{"formula": "Pt2Se3Te", "case": "neutral tellurium-on-platinum antisite defect (next to 3 Se and 3 Te) in a sheet, 24 atoms per supercell, pure elements as reference", "xc": "PET-OMAD-S (machine-learned potential)", "defect formation energy [eV]": 1.40}
{"formula": "ZrN", "sg": "P63/mmc", "case": "neutral B interstitial, 36-atom cell, N-rich", "xc": "DFT-LDA", "remark": "doubtful: it includes the strain energy of another functional's geometry", "defect formation energy [eV]": 4.43}
{"formula": "cubic Cd3ZnS4", "sg": "P-43m", "case": "neutral cadmium self-interstitial, 32 atoms per supercell, pure elements as reference", "xc": "MACE-MPA-0 (machine-learned potential)", "defect formation energy [eV]": 2.38}
{"formula": "monoclinic Cu3In2AlO6", "sg": "C2/m", "case": "neutral vacant copper site (4-fold site), 36 atoms per supercell, pure elements as reference", "xc": "DFT (PBEsol)", "defect formation energy [eV]": 1.14}